Computed values

Calculations on La on Ba's site in BaTa2O6 (P-31m) with r2SCAN with HSE06 band edges yield a ZPL energy for hole capture by the 0 charge state of 4.55 eV, a relaxation energy for hole capture in charge state 0 of 1.42 eV, a mean energy of the phonons coupled to hole capture by a centre of charge 0 of 55 meV, a classical energy barrier for hole capture by multiphonon emission at charge 0 of 1.73 eV, a photoluminescence peak energy for radiative recombination of a valence-band hole with the defect in charge state 0 of 3.13 eV and a full width at half maximum of the emission band at 300 K for hole capture at charge 0 of 0.74 eV.
Calculations on a (10-11) slab of IrSr<sub>4</sub>O<sub>6</sub> (R-3c, No. 167) (Sr termination above 2 O, from the bulk band edges) with HSE yield an E<sub>vac</sub> − E<sub>VBM</sub> of 3.86 eV.
Calculations on TaHfTe<sub>4</sub> (P2/m, No. 10) with r2SCAN+rVV10 yield a vertical distance between the top and bottom atoms of a layer of 3.58 angstrom, a lattice strain on going from bulk to free-standing monolayer of 0.2 %, a d<sub>interlayer</sub> (bulk) of 7.00 angstrom and a nearest atom-pair distance across the interlayer gap of 4.03 angstrom.
With r2SCAN with HSE06 band edges, we obtain for vanadium on the Lu site in zircon lutetium orthovanadate a number of unpaired electrons per defect of charge +2 of 0.00, a number of unpaired electrons per defect of charge +1 of 1, a number of unpaired electrons per defect of charge 0 of 2 and a number of unpaired electrons per defect of charge -1 of 3.
Calculations on Cl<sub>i</sub> diffusion in bulk 2H-tungsten disulfide (+1 charge state) with r²SCAN (remark: this method missed its lab check) yield an energy barrier for diffusion within the (0 0 1) plane of 0.09 eV.
With r2SCAN+rVV10 with HSE06 band edges, we obtain for the Ag self-interstitial (Ag<sub>i</sub>) in chalcopyrite silver indium telluride (growth conditions giving the lowest defect formation energy) a defect formation energy at the valence band maximum (q = +1) of 0.19 eV and a defect formation energy at the valence band maximum (q = 0) of 1.17 eV.
With r2SCAN+rVV10 with HSE06 band edges, we obtain for a vacancy on the O sublattice (V<sub>O</sub>) in Bi<sub>3</sub>B<sub>5</sub>O<sub>12</sub> (Pnma, No. 62) (direct coordinates 0.34 0.25 0.15, Wyckoff symbol 4c) a number of unpaired electrons per defect of charge +2 of 0.00, a number of unpaired electrons per defect of charge 0 of 0.00, a number of unpaired electrons per defect of charge -1 of 1 and a number of unpaired electrons per defect of charge -2 of 0.00.
With r2SCAN with HSE06 band edges, we obtain for a vacancy on the Mo sublattice (V<sub>Mo</sub>) in alpha-dibismuth trimolybdenum dodecaoxide (at (0.26, 0.13, 0.8) on a 4e lattice site) a number of unpaired electrons per defect of charge +3 of 1, a number of unpaired electrons per defect of charge +2 of 0.00, a number of unpaired electrons per defect of charge +1 of 1, a number of unpaired electrons per defect of charge 0 of 0.00, a number of unpaired electrons per defect of charge -1 of 1 and a number of unpaired electrons per defect of charge -2 of 2.
With r²SCAN, we obtain for a (100) slab of Sn<sub>3</sub>Pt<sub>4</sub>MgSr<sub>2</sub> (P-4m2, No. 115) (SrMgPt<sub>2</sub>Sn termination above SrPt<sub>2</sub>Sn<sub>2</sub> and, on the other side, SrPt<sub>2</sub>Sn<sub>2</sub> termination above SrMgPt<sub>2</sub>Sn) an average surface formation energy of 0.88 J/m2 and an isotropic part of the mean tensile surface stress of 1.0 N/m.
Calculations on Zn on the Sn site adjacent to N on the O site (Zn<sub>Sn</sub>–N<sub>O</sub>) in rutile tin dioxide with HSE yield an E(3+/2+) - E<sub>VBM</sub> of 1.67 eV, an E<sub>CBM</sub> - E(3+/2+) of 1.17 eV, an E(2+/0) - E<sub>VBM</sub> of 2.21 eV, an E<sub>CBM</sub> - E(2+/0) of 0.63 eV, an E(0/2-) - E<sub>VBM</sub> of 2.24 eV and an E<sub>CBM</sub> - E(0/2-) of 0.60 eV.
Calculations on interstitial Cd in Cd3BeTe4 (P-43m) with r2SCAN+rVV10 with HSE06 band edges yield an emission FWHM at 300 K for electron capture in charge state +1 of 0.33 eV.
Calculations on the H interstitial (H<sub>i</sub>) in WYN<sub>3</sub> (C2/c, No. 15) (growth conditions giving the lowest defect formation energy) with r2SCAN with HSE06 band edges yield an E<sub>form</sub> (E<sub>F</sub> at midgap) of 0.43 eV.